Calculated properties

Task: estimate the r²SCAN+D3(BJ) result for 1T-HfS2 (+4.5% [1-100]/[11-20] shear strain).
Answer: energy relative to the unstrained structure 8.787 meV/atom and shear stress σ_s 2.795 GPa

Q: What does rVV10 give for Sn3S5Se [P31m, no. 157] ((0001) in-plane biaxial strain of -0.75%)?
A: The energy relative to the unstrained structure is 1.081 meV/atom and the average in-plane normal stress (+ tensile, − compressive) is -0.970 GPa.

Task: estimate the DFT-r2SCAN result for Si5C3 [I-42m, no. 121] (-1.5% uniaxial strain parallel to [001]).
Answer: energy relative to the unstrained structure 2.172 meV/atom and stress along the uniaxial loading direction (positive for tension) -3.665 GPa

Task: estimate the SCAN+rVV10 result for AcHgO6I [P312, no. 149] ((0001) biaxial strain, ε_∥ = +3%, ε_⊥ = 0).
Answer: energy relative to the unstrained structure 25.02 meV/atom and average in-plane normal stress (+ tensile, − compressive) 8.299 GPa

Task: estimate the PET-MAD-S 1.6 (machine-learned potential) result for Ba2H3Br [P-3m1, no. 164] (+1.5% [11-20]/[1-100] shear strain).
Answer: energy relative to the unstrained structure 0.340 meV/atom and shear stress σ_s 0.344 GPa

Q: What does SevenNet-0+D3(BJ) (machine-learned potential) give for In2AlN3 [P3m1, no. 156] (-0.5% uniaxial strain parallel to [0001])?
A: The energy relative to the unstrained structure is 0.284 meV/atom and the stress along the uniaxial loading direction (positive for tension) is -1.312 GPa.

Q: What does DFT (LDA) give for Rb4SeTe [R-3m, no. 166] ((11-20) in-plane biaxial strain of -2.4%)?
A: The energy relative to the unstrained structure is 3.915 meV/atom and the average in-plane normal stress (+ tensile, − compressive) is -0.626 GPa.

Task: estimate the SevenNet-l3i5 (machine-learned potential) result for Pb2AlNbO6 [Fm-3m] (+1.2% shear strain between [001] and [110]).
Answer: energy relative to the unstrained structure 0.507 meV/atom and shear stress σ_s 1.081 GPa

Task: estimate the DFT-r2SCAN result for zinc-blende CdS [F-43m] (+6.75% shear strain between [001] and [110]).
Answer: energy relative to the unstrained structure 9.326 meV/atom and shear stress σ_s 1.750 GPa

Q: What does DFT-r2SCAN give for 2H-CuAlO2 [P63/mmc, no. 194] ((11-20) in-plane biaxial strain of -1%)?
A: The energy relative to the unstrained structure is 3.440 meV/atom and the average in-plane normal stress (+ tensile, − compressive) is -5.311 GPa.

Task: estimate the Stillinger-Weber (force field) result for Cd2Hg2ZnS5 [I-4m2, no. 119] ((001) in-plane biaxial strain of -1.5%).
Answer: energy relative to the unstrained structure 3.652 meV/atom and average in-plane normal stress (+ tensile, − compressive) -1.657 GPa

Q: What does DFT (LDA) give for MgCu2SiS4 [I-42m] (+0.75% biaxial strain in the (001) plane)?
A: The energy relative to the unstrained structure is 0.587 meV/atom and the average in-plane normal stress (+ tensile, − compressive) is 0.761 GPa.

Task: estimate the r²SCAN+D3(BJ) result for GaAlTeS [P3m1] (-2.4% biaxial strain in the (0001) plane).
Answer: energy relative to the unstrained structure 11.58 meV/atom and average in-plane normal stress (+ tensile, − compressive) -3.057 GPa

Task: estimate the AM05 result for CsBrF2 [R-3m, no. 166] ((0001) in-plane biaxial strain of -0.75%).
Answer: energy relative to the unstrained structure 0.416 meV/atom and average in-plane normal stress (+ tensile, − compressive) -0.124 GPa

Task: estimate the DFT (LDA) result for SrO2 [Immm, no. 71] (+2% uniaxial strain parallel to [100]).
Answer: energy relative to the unstrained structure 1.684 meV/atom and stress along the uniaxial loading direction (positive for tension) 1.908 GPa

Q: What does MACE-MPA-0 (machine-learned potential) give for TiCrNiAl [F-43m, no. 216] (+1.2% uniaxial strain parallel to [001])?
A: The energy relative to the unstrained structure is 0.835 meV/atom and the stress along the uniaxial loading direction (positive for tension) is 1.605 GPa.

Task: estimate the DFT-r2SCAN result for SnGeSSe [R3m] (+4.5% biaxial strain in the (0001) plane).
Answer: energy relative to the unstrained structure 21.54 meV/atom and average in-plane normal stress (+ tensile, − compressive) 3.230 GPa

Q: What does GFN1-xTB (tight binding) give for Sn4SiGe3 [Cm] (+1% uniaxial strain along [001], other dimensions held)?
A: The energy relative to the unstrained structure is 0.852 meV/atom and the stress along the uniaxial loading direction (positive for tension) is 0.964 GPa.

Q: What does DFT-r2SCAN give for RbY2InS4 [P-6m2, no. 187] ((11-20) in-plane biaxial strain of -2%)?
A: The energy relative to the unstrained structure is 6.294 meV/atom and the average in-plane normal stress (+ tensile, − compressive) is -1.921 GPa.

Q: What does rev-vdW-DF2 give for CdZn2SSe2 [Cm, no. 8] (+2% uniaxial strain parallel to [100])?
A: The energy relative to the unstrained structure is 2.999 meV/atom and the stress along the uniaxial loading direction (positive for tension) is 1.554 GPa.

Q: What does MACE-MPA-0+D3(BJ) (machine-learned potential) give for CsKRb2Mg4P4 [I4mm, no. 107] ((100) in-plane biaxial strain of +2%)?
A: The energy relative to the unstrained structure is 4.394 meV/atom and the average in-plane normal stress (+ tensile, − compressive) is 1.313 GPa.

Q: What does DFT-PBEsol give for InGaP2 [P3m1, no. 156] (-0.75% uniaxial strain parallel to [1-100])?
A: The energy relative to the unstrained structure is 0.479 meV/atom and the stress along the uniaxial loading direction (positive for tension) is -0.789 GPa.

Task: estimate the rVV10 result for Al2S3 [C2/m, no. 12] ((001) in-plane biaxial strain of -3%).
Answer: energy relative to the unstrained structure 16.39 meV/atom and average in-plane normal stress (+ tensile, − compressive) -4.036 GPa

Task: estimate the DFT-r2SCAN result for Ag2VPO6 [C2/m] (+2% biaxial strain in the (010) plane).
Answer: energy relative to the unstrained structure 3.789 meV/atom and average in-plane normal stress (+ tensile, − compressive) 2.365 GPa